La-Pd-Cu compound La3Pd8Cu in Cm, neutral missing La atom (v_La) (next to 4 La and 12 Pd), 36 atoms/cell | DFT (PBEsol) | density of states within about 0.4 eV of the Fermi level: 0.513 states/eV per atom
Pd2Ge2SeS in P21 | r2SCAN meta-GGA | density: 7.206 g/cm³ | mean distance to the nearest neighbour: 2.407 Å | lattice constant a: 5.987 Å | lattice constant b: 5.956 Å | lattice constant c: 6.064 Å | β of the conventional cell: 90.71 °
Ti2Ta2Zn in Fmmm, (010) surface, 4.3 Å film | HSE06 hybrid DFT | theoretical band gap: 0.0 eV
Ba2ZrTaO6 (barium zirconium tantalum oxide) in Fm-3m | SG4 | volume: 14 Å³/atom
A15 Mo3Ir | DFT-LDA | density of states within about 0.4 eV of the Fermi level: 1.098 states/eV per atom
Mn2ZrWO8 (manganese zirconium tungsten oxide) in Cmmm, (010) surface plane, slab thickness = 10.5 Å | r2SCAN+rVV10 (remark: not the ground state) | net moment: 0.7 μB/atom
LaRhAsO in P4/nmm, neutral missing La atom (v_La), 32 atoms/cell | optB88-vdW | density of states within about 0.4 eV of the Fermi level: 0.379 states/eV per atom
Au-Sn-Bi compound Au6Sn2Bi in C2/c, (001) surface plane, slab thickness = 7.0 Å | DFT (PBEsol) | density of states within about 0.2 eV of the Fermi level: 0.346 states/eV per atom
CsTlO2 (cesium thallium oxide) in R-3m | r2SCAN meta-GGA | volume: 18 Å³/atom
La-Cr-Ga compound La2CrGa6 in Fm-3m, (110) surface plane, slab thickness = 12.6 Å | r2SCAN meta-GGA (remark: not the ground state) | work function: 4.0 eV
Ba-Pt-Al compound BaPtAl2 in R3m | DFT (PBEsol) | lowest optical phonon at the zone centre (negative if imaginary): 63.41 cm⁻¹
VPt3Te8 in P-3m1 | rVV10 | density of states within about 0.4 eV of the Fermi level: 0.532 states/eV per atom | spin polarisation near the Fermi level: 39.60 % | largest spin moment on one atom: 1.918 μB
Ni2BiS in Pmma, sheet, 2 layers | r2SCAN+rVV10 | density of states within about 0.2 eV of the Fermi level: 0.528 states/eV per atom
BeAs2 (beryllium arsenide) in P2_1/c, (001) surface plane, slab thickness = 11.0 Å | mTASK | electron affinity: 4.6 eV
HfSn2Se6 (hafnium tin selenide), Sc dopant on a Hf site (Sc_Hf) in a sheet, 1/4 substitution | r2SCAN meta-GGA | lattice constant a: 6.611 Å | height between the outermost atoms: 3.175 Å | mean distance from the doped site to its 6 nearest neighbours: 2.740 Å | change in area per atom: -0.687 %
In3AlN3P in P3m1, (11-20) surface plane, slab thickness = 3.5 Å | vdW-DF2 | ionization energy: 5.4 eV
Cs2GaH4Cl in P4/mmm | PET-MAD-S 1.6+D3(BJ) (machine-learned potential) | volume: 27 Å³/atom
lanthanum cobaltite in Pnma, (001) surface plane, slab thickness = 5.4 Å | DFT (PBEsol) | surface energy: 1.2 J/m2
Mg-Zr-Rh compound Mg2ZrRh in P4mm, neutral missing Mg atom (v_Mg) (12-fold site), 32-atom cell, μi = μi(pure element) | DFT-LDA (remark: doubtful: it includes the strain energy of another functional's geometry) | defect formation energy: 1.6 eV
Zn-In compound Zn3In in Cmcm, (010) surface plane, slab thickness = 12.6 Å | DFT (PBEsol) | mean distance to the nearest neighbour: 2.618 Å | distance between the film's outermost nuclei: 11.15 Å | shortest distance between two atoms: 2.528 Å
GaAl4BN6 in P3, neutral missing Ga atom (v_Ga), 72 atoms/cell | HSE06 hybrid DFT | theoretical widest gap near the Fermi level: 2.667 eV | theoretical gap between filled and empty levels: 1.330 eV | net spin moment of the cell: 3 μB | largest spin moment on one atom: 0.521 μB
Ca3ZnN in Pm-3m, S substituting for N, 1 in 8 | HISS | density of states within about 0.4 eV of the Fermi level: 0.443 states/eV per atom
La5Sn3Br (lanthanum tin bromide) in P6_3/mcm, neutral Sn antisite on the Br site (Sn_Br), 36 atoms/cell | HSE06 hybrid DFT | density of states within about 0.4 eV of the Fermi level: 0.636 states/eV per atom
Co3Si (cobalt silicide) in Pmmn, (100) surface plane, slab thickness = 4.0 Å | r2SCAN meta-GGA | surface energy: 1.9 J/m2
cesium tetraiodocadmate in P2_1/m, Ga dopant on a Cd site (Ga_Cd), 1/4 substitution | r2SCAN+D4 | theoretical widest gap near the Fermi level: 1.793 eV | theoretical gap between filled and empty levels: 0.588 eV
Nb4WC2N3 in P3m1, Si dopant on a C site (Si_C) (site 2 of 2), 12.5% Si doping | r2SCAN+SOC | density of states within about 0.4 eV of the Fermi level: 0.347 states/eV per atom
Sr-Pt-Pd-Ga compound Sr2PtPd3Ga4 in P-4m2, neutral missing Pd atom (v_Pd) (4-fold site), 30-atom cell, μi = μi(pure element) | OFR2 (remark: doubtful: it includes the strain energy of another functional's geometry) | defect formation energy: 1.2 eV
HfRhPdSn in F-43m, (110) surface, 4.6 Å film | r2SCAN+SOC | density of states within about 0.2 eV of the Fermi level: 0.711 states/eV per atom
LiBa4Sb3O12 in Im-3m, Sr substituting for Ba, 1 in 8 | HISS | theoretical widest gap near the Fermi level: 4.485 eV | theoretical gap between filled and empty levels: 4.485 eV
Hf-Ti-Pd compound HfTiPd in Pnma | TASK | density of states within about 0.4 eV of the Fermi level: 0.917 states/eV per atom
Mo-Al compound Mo5Al3 in I4/mcm | HSE06 hybrid DFT (remark: doubtful: it includes the strain energy of another functional's geometry) | energy of formation: -0.1 eV/atom
Fe2NiPt in P4/mmm | WC | density of states within about 0.4 eV of the Fermi level: 0.838 states/eV per atom | spin polarisation near the Fermi level: -18.73 % | largest spin moment on one atom: 2.709 μB